{"compound": "O5 Si1 Zn2", "space_group": "No. 44", "method": "TASK", "calculated TASK lowest direct band gap minus fundamental band gap [eV]": 0.04}